Calculated properties

Task: estimate the r2SCAN shifted to the HSE06 gap result for La3Si6N11 in P4bm, no. 100.
Answer: onset of direct absorption at 1 per μm 4.53 eV, calculated onset above band gap 0.25 eV, onset of direct absorption at 10 per μm 4.98 eV, direct absorption at 589 nm 0.00 per μm and efficiency of an ideal solar cell 0.5 μm thick by direct absorption 0.0 %

Task: estimate the r2SCAN+rVV10 result for CrCl2F4 in C2/m, no. 12.
Answer: volume 15.1 Å³ per atom